First-principles data

We ran PBE on U2TaC3 [P-3m1] and found that its net magnetic moment μ is 0.00 μB per atom.
We ran r²SCAN on MgRu2O6 [P42/mnm] and found that its net magnetic moment μ is 0.00 μB per atom.
We ran r²SCAN on AgBi2FeS5 [P2/m, No. 10] and found that its net magnetic moment μ is 0.00 μB per atom.
We ran r²SCAN on β1-trinickel silicide and found that its net magnetic moment μ is 0.00 μB per atom.
We ran r²SCAN+U+rVV10 on CsTlCr2Cl6 [Cc, No. 9] and found that its net magnetic moment μ is 0.00 μB per atom.
We ran r²SCAN+D4 on TaN2H [Pnma, No. 62] and found that its net magnetic moment μ is 0.00 μB per atom.
We ran HSEsol on RbCuZn3S4 [R3m, No. 160] and found that its net magnetic moment μ is 0.00 μB per atom.
We ran r²SCAN on LaPd3Pt2 [P6222, No. 180] and found that its net magnetic moment μ is 0.00 μB per atom.
When BaSrTh2O6 [R3, No. 146] is calculated with r²SCAN, the net magnetic moment μ is 0.00 μB per atom.
When TcMnIr2 [Pmma, No. 51] is calculated with PBEsol, the net magnetic moment μ is 0.00 μB per atom.
When BaPdSe2S4 [P42/m, No. 84] is calculated with r²SCAN+rVV10, the net magnetic moment μ is 0.00 μB per atom.
When Tl2SeO3 [Cmc21] is calculated with r²SCAN, the net magnetic moment μ is 0.00 μB per atom.
When Gd3Au3Sb4 [I-43d] is calculated with r²SCAN+rVV10 (remark: the magnetic order is undecided), the net magnetic moment μ is 0.70 μB per atom.
We ran r²SCAN+U+rVV10 on Rb2LiFeCl6 [Fm-3m] and found that its net magnetic moment μ is 0.00 μB per atom.
When BeGeN2 [I-42d] is calculated with r²SCAN, the net magnetic moment μ is 0.00 μB per atom.
We ran r²SCAN+U on Cr2TiO5 [P-1, No. 2] and found that its net magnetic moment μ is 0.00 μB per atom.
When KCuBr3 [P21/c] is calculated with r²SCAN+rVV10, the net magnetic moment μ is 0.00 μB per atom.
We ran r²SCAN+rVV10 on Li2Cr3V2S8 [P-3m1, No. 164] and found that its net magnetic moment μ is 0.00 μB per atom.
We ran r²SCAN+D3 on NaOH (caustic soda) [I41md, No. 109] and found that its net magnetic moment μ is 0.00 μB per atom.
We ran r²SCAN on LuCoGe3 [Cmmm, No. 65] and found that its net magnetic moment μ is 0.00 μB per atom.
When NaPN2 [Pna21] is calculated with r²SCAN, the net magnetic moment μ is 0.00 μB per atom.
We ran r²SCAN on NiCoSe2 [P-4m2, No. 115] and found that its net magnetic moment μ is 0.00 μB per atom.
We ran r²SCAN on Tl2Cr9MoS16 [P-1, No. 2] and found that its net magnetic moment μ is 0.00 μB per atom.
When Cu2HgS2 [Amm2] is calculated with r²SCAN, the net magnetic moment μ is 0.00 μB per atom.